Calculated properties

Within PBEsol ΔSCF on r²SCAN geometries, a Ti atom (bonded to 4 N at 1.98 to 2.13 Å; 3.5 Å from the defect's centre; in the electrode's outer plane) at Al on N's site (2.6 Å into the amorphous HfO2 from the electrode's outer plane) in a stack of amorphous HfO2 between TiN(001) electrodes (remark: atoms' shifts narrowly missed their lab check; one small model of the interface; the stack has a lower, rebuilt form; includes a wider rearrangement of the stack; atoms move off their sites) is found to have a Ti 2p chemical shift relative to the same atom in the absence of the defect of -0.72 eV, a Ti 2p ΔBE, initial-state part (with defect minus without, same atom) of -0.84 eV and a Ti 2p chemical shift due to final-state effects, relative to the same atom in the defect-free system of 0.12 eV. A titanium vacancy defect in anatase TiO2 (I41/amd) (charge -4, atom: Ti with 6 O at 1.80 to 2.17 Å, 2.9 Å from the defect) was studied in HSE06 ΔSCF on r²SCAN geometries (remark: such values missed their lab check, which had only other elements), where its E_B(Ti 2p) − E_B(Ti 2p, perfect crystal) equals -0.88 eV. Within PBEsol ΔSCF on r²SCAN geometries, a Ti atom (bonded to 1 O at 1.89 Å and 6 N at 2.05 to 2.34 Å; bonded to the added O; 2.1 Å into the electrode from the electrode's outer plane against the amorphous HfO2) at interstitial O (3.2 Å into the electrode from the electrode's outer plane against the amorphous HfO2) in a stack of MIM capacitor with TiN(001) electrodes, amorphous HfO2 and amorphous SiO2 dielectrics and 1.7 added O per nm² (remark: atoms' shifts narrowly missed their lab check; one small model of the interface) is found to have a Ti 2p chemical shift relative to the same atom in the absence of the defect of 0.28 eV, a Ti 2p ΔBE, initial-state part (with defect minus without, same atom) of 0.23 eV and a Ti 2p chemical shift due to final-state effects, relative to the same atom in the defect-free system of 0.05 eV.